Calculations on the reaction Si3H8* + Cl* → SiH3SiH2SiH2* + HCl* on Si-terminated ZrSi2(021) (axes c < a < b) with RPBE//rev-vdW-DF2 (remark: not checked against measurements; a pose with a barely broken bond is lower) yield a reaction energy (each species adsorbed separately) of 0.51 eV.